Task: estimate the r2SCAN+D3(BJ) result for the (110) surface of AgSn (space group I4/m) (15.0 Å film).
Answer: near-Fermi-level density of states (DOS, window half-width ≈ 0.2 eV) 0.373 states/eV per atom